When the reaction Ru(PhEt)(chd)* → Ru(cyclo[CH2CHCHCHCHCH])(PhEt)* + H* on Ru(10-15) (PhEt: ethylbenzene, chd: 1,3-cyclohexadiene) is calculated with RPBE//rev-vdW-DF2, the energy of the transition state relative to the gas-phase reactant is -1.99 eV.

We ran optB88-vdW//rev-vdW-DF2 on the bond-breaking step SiH₄* → SiH₃* + H* on bromine-precovered molybdenum (110), 6.2 Br nm⁻² (1.12 nm² cell) (remark: the same calculation in rev-vdW-DF2 missed its lab check on clean surfaces' barriers) and found that its energy of the transition state relative to the gas-phase reactant is -0.99 eV.